1. YCuBC (P4/nmm), point defect Mn$_\text{Cu}$, on 1 of 8 sublattice sites: optB88-vdW (remark: doubtful: it includes the strain energy of another functional's geometry) substitution energy -0.16 eV
2. Nb$_{2}$MoSe$_{2}$Te$_{4}$ (P3m1), point defect S$_\text{Te}$ (site 3 of 4), on 1 of 16 sublattice sites: rVV10 substitution energy -1.41 eV
3. PdCu$_{6}$ (R$\bar{3}$m), point defect Ag$_\text{Cu}$ (site 3 of 3), on 1 of 24 sublattice sites: r²SCAN+SOC (remark: doubtful: it includes the strain energy of another functional's geometry) substitution energy 0.28 eV
4. Ba$_{2}$AuIn$_{4}$Ge$_{3}$ (C222), point defect Ga$_\text{Ge}$ (4-fold site), on 1 of 9 sublattice sites: PET-OMAD-S (machine-learned potential) substitution energy -0.21 eV
5. Hf6IrSb2 (P31m), In substituting for Sb, 1 in 6: DFT-HSE06 substitution energy 1.52 eV
6. Ti$_{8}$GaC$_{4}$ (C2/m), point defect Ta$_\text{Ti}$ (site 2 of 2), on 1 of 16 sublattice sites: PET-OMat-S (machine-learned potential) substitution energy 0.24 eV
7. Hf$_{5}$Te$_{4}$ (I4/m), point defect Sr$_\text{Hf}$ (13-fold site), on 1 of 15 sublattice sites: SevenNet-l3i5 (machine-learned potential) substitution energy 0.41 eV
8. Sr$_{2}$IrPt$_{3}$Al$_{4}$ (C222), point defect Zn$_\text{Pt}$ (4-fold site), on 1 of 9 sublattice sites: DFT-r2SCAN substitution energy 2.25 eV
9. NbW$_{2}$MoS$_{8}$ (Pmm2), point defect Ta$_\text{W}$ (site 2 of 2), on 1 of 4 sublattice sites: rev-vdW-DF2 substitution energy -0.66 eV
10. HfZr3NbS10 (P3m1), Se substituting for S (site 7 of 10), 1 in 30: r²SCAN+D3(BJ) substitution energy 0.51 eV
11. HfPtGa (P$\bar{6}$2c), point defect Sn$_\text{Ga}$, on 1 of 12 sublattice sites: OFR2 (remark: doubtful: it includes the strain energy of another functional's geometry) substitution energy 0.54 eV
12. Hf$_{5}$NbN$_{6}$ (P$\bar{6}$m2), point defect O$_\text{N}$ (site 3 of 3), on 1 of 24 sublattice sites: DFT-HSE06 substitution energy -0.99 eV